{"compound": "strontium hafnium selenide SrHf20Se12", "space_group": "No. 166", "method": "r2SCAN", "mean atomic volume [Å3/atom]": 21.1}